Calculated properties

| Compound | Symmetry | System | Theory | Remark | Result |
|---|---|---|---|---|---|
| N2O on unpassivated RuAl(110) | - | coverage 1.00 per nm², reacted: split into N2 (on Ru) and O (on Al and Ru), 1 N-O bond opened | vdW-DF2 | the same calculation in r2SCAN+rVV10 missed its lab check; other products may be lower | reactive adsorption energy from the gas (negative if exothermic) -4.56 eV |
| m-Hf0.5Zr0.5O2 (P21/c) | - | clamped to the polar phase's (001) plane at +1% biaxial strain, in its own lowest orientation, one quasi-random Hf16Zr16O64 cell | r²SCAN+rVV10 | - | mean Born effective charge of Hf 5.18 e; mean Born effective charge of Zr 5.25 e; mean Born effective charge of O -2.61 e |
| rutile-phase TiO2 containing 1 Sc and 1 Ta in place of Ti atoms per 8 formula units | - | lowest arrangement found, stress-free, space group Cm, the ideal rutile cell's axes a ≤ b | LDA | not checked against measurements; functionals give different space groups | lattice constant a 4.598 Å; lattice constant b 4.598 Å; lattice constant c 2.966 Å; volume per formula unit 31.36 Å³; largest deviation of a cell angle from 90° 0.5 degrees |
| unsaturated bond on a Ga atom bonded to three N atoms, close to the interface of SiO2 on GaN(1-100) | - | 0.7 Å into the GaN from interface 1, total charge 0, reaction: Ga• + H2 → Ga-H + H | r2SCAN | one path at one site in one model; a doubtful saddle; no saddle lies above both ends; not checked against measurements | energy of the transition state relative to the neutral dangling bond alone and H2 in the gas 1.34 eV |
| gas-phase reaction MoCl3(NH2)2 → MoCl3(NH2) + NH2 | - | - | PBE0-D3(BJ) | not checked against measurements | bond dissociation enthalpy at 298 K 236.1 kJ/mol; reaction entropy at 298 K and 1 bar 189 J/(mol K) |
| splitting of a free Si(SiH3)Cl3 molecule into neutral Si(SiH3)Cl2 and Cl fragments | - | - | PBE0-D3(BJ)//ωB97X-D3(BJ) | not checked against measurements | bond dissociation energy at 0 K 4.49 eV |
| monoclinic (P21/c) Hf0.5Zr0.5O2 with Ge on 6.25% of the cation sites and uncompensated vacancies on 1.56% of the O sites | - | stress-free, one quasi-random Hf15Zr15Ge2O63 cell | LDA | not checked against measurements | shortest edge of the pseudocubic cell 5.056 Å; middle edge of the pseudocubic cell 5.145 Å; longest edge of the pseudocubic cell 5.239 Å |
| W2CoB2 | Immm | r2SCAN structure, axes a < b < c | HSE06 + Boltzmann transport with a constant relaxation time | the same calculation in r2SCAN missed its lab check on Hall coefficients for a constant mean free path; the mean Hall coefficient's sign depends on the scattering that is assumed | ordinary weak-field Hall coefficient at 295 K (negative if electron-like) (field along a) 0.138 ×10⁻¹⁰ m³/C; ordinary weak-field Hall coefficient at 295 K (negative if electron-like) (field along b) -1.63 ×10⁻¹⁰ m³/C; ordinary weak-field Hall coefficient at 295 K (negative if electron-like) (field along c) 1.35 ×10⁻¹⁰ m³/C; ordinary weak-field Hall coefficient at 295 K (negative if electron-like) (averaged over directions) -0.046 ×10⁻¹⁰ m³/C |
| amorphous form of InGaZnO4 | - | O atom (bonded to 2 In and 1 Zn at 1.85 to 2.09 Å), defect-free, quenched sample 7 | HSE06 on r²SCAN geometries | such values missed their lab check; a learned potential made the glass | quadrupole coupling C_Q of ¹⁷O 3.79 MHz |
| amorphous In-Ga-Zn-O (In:Ga:Zn = 1:1:4) | - | O atom (neighbours Zn at 1.90 Å (which has 4 O), Zn at 1.90 Å (4 O), In at 2.10 Å (5 O)), defect-free, quenched sample 1 | r²SCAN ΔSCF | not checked against measurements; a learned potential made the glass | core-level O 1s binding-energy shift (relative to its element's mean in the defect-free film) -0.64 eV |
| gas-phase reaction CoCp(CO) + SiH3OH → CoH(OSiH3)Cp(CO) | - | second reactant: a molecular model of a lone silanol, in its smallest model; surface modeled: silica | CCSD(T)//ωB97X-D3(BJ) | not checked against measurements; its basis overbinds saddles with such heavy atoms, so the barrier is probably too low | activation enthalpy at 298 K (from separated reactants, singlet path) 31.4 kJ/mol |
| antipolar orthorhombic (Pbca) HfO2 with Si on 18.8% of the cation sites | - | stress-free, one quasi-random Hf26Si6O64 cell | PBEsol | not checked against measurements | shortest edge of the pseudocubic cell 4.950 Å; middle edge of the pseudocubic cell 5.044 Å; longest edge of the pseudocubic cell 5.135 Å |